Calculated properties

r²SCAN gives Zr2IrAl in P21/m an E_form of -0.8 eV per atom.
r2SCAN+rVV10 gives Sn6PoSe5 in C2/m a Sn 5s orbital occupancy per atom of 1.9, an occupied Sn 5s band centre relative to E_F of -6.48 eV, a Sn 5p orbital occupancy per atom of 1.8, a Po 6p orbital occupancy per atom of 4.2, an occupied Po 6p band centre relative to E_F of -3.15 eV and a Se 4p orbital occupancy per atom of 4.5.